Computed values

1. Pd2Te (space group P63/mmc, #194): r2SCAN meta-GGA c-axis resistivity–mean free path product 8.201 10⁻¹⁶ Ω m²
2. TiZn3 (space group P4/mmm): DFT (PBEsol) c-axis resistivity–mean free path product 13.73 10⁻¹⁶ Ω m²